NiAs-type magnesium sulfide (space group P63/mmc) by PBEsol on HSE06 bands+SOC -> isotropic average of the electron mobility at room temperature 106.5 cm2/V·s, electron mobility perpendicular to the c axis at room temperature 93.05 cm2/V·s, electron mobility parallel to c at room temperature 133.3 cm2/V·s
Nb2MoPt (space group Immm) by SG4 -> electronic density of states near the Fermi level (within about 0.4 eV) 1.060 states/eV per atom
TiNbVW (space group F-43m), at 4.5 GPa by r2SCAN meta-GGA -> lowest optical-branch frequency at the BZ center (negative for an imaginary mode) 171.2 1/cm
AlCuRu2 (space group I4/mmm), at the lattice parameters of Pt2CuAl by DFT (PBEsol) -> lowest optical-branch frequency at the BZ center (negative for an imaginary mode) 111.4 1/cm
Au4SrSb (space group F-43m) by mBEEF -> computed bandgap 0.0 eV
Li2PbF6 (lithium hexafluoroplumbate) (space group P-31m) by DFT-LDA -> C13 57.50 GPa, C33 113.8 GPa, C44 52.38 GPa, Poisson's ratio (Hill) 0.282, aggregate compressional wave velocity VP 4.584 km/s, polycrystalline transverse sound velocity 2.526 km/s
Sn3TiSe8 (space group P2/m), uniaxial strain ∥ [100]: +1.2% by rev-vdW-DF2 -> electronic density of states near the Fermi level (within about 0.4 eV) 0.338 states/eV per atom, strain energy per atom 0.920 meV/atom, stress along the uniaxial loading direction (positive for tension) 0.967 GPa
LaCo4Al (space group Cmmm) by r2SCAN meta-GGA -> electronic density of states near the Fermi level (within about 0.4 eV) 0.849 states/eV per atom, degree of spin polarisation around EF -33.86 %, maximum spin magnetic moment on a single atom 1.786 Bohr magnetons
Al2Rh3Fe (space group P4/mmm), uniaxial strain ∥ [100]: -1.5% by r2SCAN meta-GGA -> electronic density of states near the Fermi level (within about 0.2 eV) 0.364 states/eV per atom, degree of spin polarisation around EF -44.83 %, maximum spin magnetic moment on a single atom 3.441 Bohr magnetons, strain energy per atom 2.302 meV/atom, stress along the uniaxial loading direction (positive for tension) -3.800 GPa
Sn2WZrSe8 (space group C2/m) by AM05 -> computed bandgap 0.0 eV
ordered Si0.5Ge0.5O2 (space group P1), (100) biaxial strain, ε∥ = +1%, ε⊥ = 0 by MACE-MPA-0 (machine-learned potential) -> strain energy per atom 0.721 meV/atom, average in-plane stress (tensile positive) 0.800 GPa
Al3Pt4La (space group R-3m) by HSE06 hybrid DFT -> electronic density of states near the Fermi level (within about 0.2 eV) 0.238 states/eV per atom, polycrystalline shear modulus in the Voigt-Reuss-Hill approximation 62.94 GPa, E_VRH 164.2 GPa, C11 249.9 GPa, C12 118.1 GPa, C13 90.72 GPa
Zn3STe2 (space group P63mc) by PBE0-1/3 -> computed bandgap 2.6 eV
ScInN2 (space group I41/amd) by PET-OMAD-S (machine-learned potential) -> polycrystalline shear modulus in the Voigt-Reuss-Hill approximation 108.7 GPa, E_VRH 271.2 GPa, C11 292.0 GPa, C12 104.8 GPa, C13 127.3 GPa, C33 312.1 GPa
Na2Rb3CsP2 (space group P3m1) by SevenNet-l3i5 (machine-learned potential) -> formation energy from the elements -0.2 eV per atom
LiKO (space group Cmce), shear strain of +2.25% between the [100] and [010] directions by DFT-LDA -> strain energy per atom -0.118 meV/atom, shear stress -0.012 GPa
Mg2CdS2Se (space group R3m), external pressure of 4 GPa by DFT (PBEsol) -> computed bandgap 1.7 eV
SnMgPb2Se4 (space group P2/m) by B1WC (remark: doubtful: the k-points may have missed a band edge, or a crossing of bands) -> computed smallest direct gap 0.468 eV
Ba3SnS4 (space group Pmm2), at 6 GPa by r2SCAN meta-GGA -> volume 27 Å³/atom
PdTiS2 (space group R-3m) by DFT (PBEsol) (remark: without LO-TO splitting) -> highest optical phonon frequency at Γ 468 1/cm
Li3PS4 (lithium thiophosphate) (space group I-42m) by GW (G₀W₀@PBEsol) -> computed smallest direct gap 4.661 eV
Ga2AlBAs4 (space group P-42m) by HSE06 hybrid DFT -> computed bandgap 1.2 eV
Pb4YSr (space group I-4m2) by WC -> computed bandgap 0.0 eV
Ru2Ni (space group I4/mmm) by SOGGA -> ΘD (elastic) 533.8 K